[SevenNet-0 (machine-learned potential)] Os2SiGe (P2_1): transverse speed of sound in a polycrystal = 1.681 km/s, elastic Debye temperature = 234.0 K
[PET-OMat-S+D3(BJ) (machine-learned potential)] PbIn2HgI3Cl (Cm): transverse speed of sound in a polycrystal = 1.097 km/s, elastic Debye temperature = 112.0 K
[MACE-MPA-0 (machine-learned potential)] Ta5Nb3Mn4In4 (I4mm): transverse speed of sound in a polycrystal = 1.764 km/s, elastic Debye temperature = 230.0 K
[SevenNet-0 (machine-learned potential)] NiCu3Au5 (Fmm2): transverse speed of sound in a polycrystal = 1.104 km/s, elastic Debye temperature = 150.7 K
[MACE-MPA-0 (machine-learned potential)] Bi2PbCaAs2O12 (C2): transverse speed of sound in a polycrystal = 2.445 km/s, elastic Debye temperature = 335.9 K
[MACE-MPA-0 (machine-learned potential)] MgCd2Zn3S6 (P31m): transverse speed of sound in a polycrystal = 2.412 km/s, elastic Debye temperature = 284.7 K
[MACE-MPA-0 (machine-learned potential)] NaRbCsAs (P6_3mc): transverse speed of sound in a polycrystal = 1.276 km/s, elastic Debye temperature = 122.9 K
[PET-OMat-S (machine-learned potential)] Rh4Ru4Mn4SiGe3 (P-43m): transverse speed of sound in a polycrystal = 3.033 km/s, elastic Debye temperature = 423.1 K
[PET-OMAD-S (machine-learned potential)] LaY5SbAs5 (P1): transverse speed of sound in a polycrystal = 2.543 km/s, elastic Debye temperature = 286.9 K
[MACE-MPA-0 (machine-learned potential)] Ta4Nb2MoWCo4 (Amm2): transverse speed of sound in a polycrystal = 2.451 km/s, elastic Debye temperature = 331.8 K
[DFT-PBEsol] MnIr3 (P63/mmc) (remark: not the ground state): transverse speed of sound in a polycrystal = 2.903 km/s, elastic Debye temperature = 406.0 K
[SevenNet-0 (machine-learned potential)] Cd4Rb3CsO2Se4 (P1): transverse speed of sound in a polycrystal = 1.430 km/s, elastic Debye temperature = 153.5 K
[PET-OMat-S (machine-learned potential)] Cd6Te3S2Se (Cm): transverse speed of sound in a polycrystal = 1.641 km/s, elastic Debye temperature = 173.7 K
[PET-OMAD-S (machine-learned potential)] Mg5SrSe2S4 (C2): transverse speed of sound in a polycrystal = 3.474 km/s, elastic Debye temperature = 423.7 K
[hybrid DFT (HSE06)] Cu3Sr2BaAs3 (R32): transverse speed of sound in a polycrystal = 2.626 km/s, elastic Debye temperature = 301.5 K
[DFT (r2SCAN)] AgPb2ClBr4 (C2/m): transverse speed of sound in a polycrystal = 1.359 km/s, elastic Debye temperature = 149.0 K